First-principles data

[PBEsol] (111) Al3Ir surface (#221), t_film = 6.7 Å: average nearest-neighbor distance = 2.665 Å, slab thickness d between the centres of the outermost atoms = 4.609 Å, shortest interatomic distance d_min = 2.635 Å
[PBEsol] (100) CoIrYSi2 surface (#119), t_film = 9.9 Å: calculated bandgap energy = 0.00 eV
[LDA] NiFe7B4 (#38) (remark: doubtful: it includes the strain energy of another functional's geometry): heat of formation = -0.35 eV per atom
[PBE] Ca2N, (11-20) film, about 9 Å thick, with Mg for the outermost Ca (remark: doubtful: the cell isn't fully relaxed): WF = 3.20 eV
[PET-OMat-S (machine-learned potential)] Al5CuMoW (#123), Cr incorporated on the W sublattice, 1-in-4 replacement: substitution energy = 0.07 eV
[PBE] (10-10) SnPbS2 surface (#166), t_film = 6.0 Å: CBM depth below vacuum = 4.03 eV
[PBE] Al4GeO8 (C2/m), (001) surface, 15.2 Å film: surface energy = 1.41 J/m2
[PBEsol] InSc4N5 (#12): average volume per atom = 11.5 Å³/atom
[SevenNet-l3i5 (machine-learned potential)] Co2ReWP2 (#31): B0 = 254 GPa
[r2SCAN] Ge5Sn (I-4m2) (remark: doubtful): density of states within about 0.4 eV of the Fermi energy = 0.032 states/eV per atom
[optB88-vdW] SnSiC2 (P-4m2): average volume per atom = 13.5 Å³/atom
[PBEsol] (110) HfGeTe4 surface (#36), t_film = 11.5 Å: CBM depth below vacuum = 4.22 eV
[PBEsol] B2NP (R3m), Ga substituting for B (next to 1 N), 1 in 26: substitution energy = 4.35 eV
[PBEsol] calcium dichloride (CaCl2) (#225), Br incorporated on the Cl sublattice, 1-in-32 replacement: calculated maximum gap around the Fermi energy = 4.631 eV, calculated energy separation between the highest filled and lowest empty states = 4.631 eV; vs experiment: undoped CaCl2 (Pnnm): band gap = 10.5 eV (single crystal, XPS and quantum yield)
[PBEsol] Cr3Si-type V3Ge, Ga incorporated on the Ge sublattice, 1-in-8 replacement: density of states within about 0.4 eV of the Fermi energy = 1.299 states/eV per atom
[PBE+D3(BJ)] SnTaS4 (#10): average layer-to-layer distance = 5.628 Å
[HSE06] (11-20) Cd3SSeTe surface (#156), t_film = 6.6 Å: CBM depth below vacuum = 3.81 eV
[PBE] NbWS3Te (P3m1), neutral W-on-Nb antisite, under +0.8% of biaxial strain in the (0001) plane (on the ordered crystal's own axes), 24-atom cell, from the pure elements (remark: doubtful: it includes the strain energy of another functional's geometry): formation energy E_f = 0.68 eV
[PBEsol] NiSi (Pmmn), (010) surface, 6.5 Å film: average nearest-neighbor distance = 2.301 Å, slab thickness d between the centres of the outermost atoms = 4.850 Å, shortest interatomic distance d_min = 2.267 Å
[PBE] AgNa5F6 (#10), neutral F monovacancy (site 3 of 4), 24-site supercell, all Δμ = 0 relative to the elemental phases: formation energy E_f = 5.80 eV
[PBE] (110) L10 AgAu surface (#123), t_film = 10.3 Å: density of states within about 0.2 eV of the Fermi energy = 0.296 states/eV per atom
[rev-vdW-DF2] MoW3Se4Te4 (#156), neutral W on the Te site (site 1 of 4), 36 atoms per supercell: avg. 1NN radial relaxation around the defect (+ outward, − inward) = -0.190 Å, maximum displacement of a host atom from its unrelaxed position = 0.191 Å
[r2SCAN] Ta3HfSe3O5 (#25) (remark: doubtful: it includes the strain energy of another functional's geometry): heat of formation = -2.09 eV per atom
[PBE+D3(BJ)] wurtzite AlAs (P63mc), (10-10) surface, 14.0 Å film: calculated bandgap energy = 1.53 eV; vs experiment: bulk AlAs (zinc blende, F-43m): band gap = 2.2 eV (300 K)